r2SCAN meta-GGA gives an O atom (bonded to 1 In and 2 Ga; to 1 In and 3 Ga without the defect; 2.04 Å from the defect) at an O vacancy holding two H (charge +2; as one H on metal and a hydroxyl; the missing O was bonded to 1 In, 1 Ga and 2 Zn; nearest metals Zn at 1.9 Å, Zn at 2.0 Å, Ga at 2.2 Å, In at 2.4 Å and Ga at 3.5 Å) in amorphous In-Ga-Zn-O (In:Ga:Zn = 1:4:1) (remark: not checked against measurements; a learned potential made the glass; the structure isn't a minimum in HSE06; without the cell's charged background, about 0.2 eV higher per unit of positive charge; with the core hole its sign may differ) an initial-state O 1s binding-energy shift (relative to its element's mean in the defect-free film) of 0.18 eV and an initial-state O 1s binding-energy shift (relative to the same atom without the defect) of 0.26 eV.
ωB97M-V/SMD//B3LYP-D4 predicts that the first transition state in the aqueous cleavage of the Si-N bond of Si(NHSiH3)F2-NHSiH3 (a cluster model of silicon nitride) by water (helped by NH3) (3 further explicit waters, etchant at 1 mol/L, associative path; at this point: Si-O forms and H transfer) has a Si-N Wiberg bond order (bond to the leaving group) of 0.81, an intrinsic atomic orbital charge on the central Si of 1.93 e, an intrinsic atomic orbital charge on the leaving N of -1.20 e and a Si-O Wiberg bond order (forming bond) of 0.10.
HSE06-D3(BJ)//r²SCAN+rVV10 predicts that the reaction O-SiH2(NEt2)* + O3 → O-SiH2(NEtCHMe-OOOH)* (oxidant's insertion; following O-H* + SiH2(NEt2)2 → O-SiH2(NEt2)* + HNEt2; the grafted Si is bonded to one O of the surface) on α-cristobalite SiO2(101) with 4.9 single Si-OH groups per nm² (surface supercell of 1.63 nm²) (remark: not checked against measurements; other bonds change too) has a reaction energy (from the separated reactants to the product) of -2.18 eV.
r²SCAN+rVV10 gives the reaction OH* + tBuOH → OtBu* + H2O (surface group's replacement) on hydroxylated bixbyite In2O3(111) with 3.4 bridging OH/nm² (surface supercell of 1.78 nm²) (remark: not checked against measurements; the barrier may be largely the molecule's release from another site; the product isn't quite the equation's) an activation barrier (from the adsorbed state) of 0.30 eV, a transition-state energy (relative to the separated reactants) of -1.05 eV, a reverse barrier (from the adsorbed products) of 0.00 eV and an overall barrier (largest rise from any state to a later one, desorption included) of 1.02 eV.